First-principles data

compound, symmetry, system, method, remark, electron affinity (EA) [eV]
In2Al2N3P, No. 156, "(11-20)-oriented surface, 6.8 Å slab", HSE06, -, 3.79
ordered CdS0.2Se0.8, No. 119, "(1 0 0)-oriented surface, 6.4 Å slab", r²SCAN+rVV10, -, 4.02
PbMnBr4, No. 10, "sheet, 2 layers thick", HISS, -, 3.45
BeZn3S2Se2, No. 160, "(11-20)-oriented surface, 7.6 Å slab", r²SCAN, -, 3.20
BaOsFeO6, P312, "(11-20) surface, 7.6 Å film", HSE12, doubtful: this k-mesh is coarse for a metal, 5.04
Cd2HgO3, No. 44, "(0 1 0)-oriented surface, 5.4 Å slab", HSE06, -, 4.77
CsAuSe2S, No. 15, "(0 0 1)-oriented surface, 14.1 Å slab", sX-LDA, -, 3.28
In2Al2NP3, No. 156, "(11-20)-oriented surface, 9.6 Å slab", PBEsol, -, 4.46
Y2GeCl2, -, sheet, r²SCAN+D3(BJ)-ATM, -, 4.04
Pb5S3Te2, R-3m, "(010) surface, 4.3 Å film", HSE06, -, 3.03
Ba2GaSnAs, P21/m, "(010) surface, 6.9 Å film", HSE12, -, 3.29
AgTeI, C2/m, "(010) surface, 4.2 Å film", LDA, -, 5.11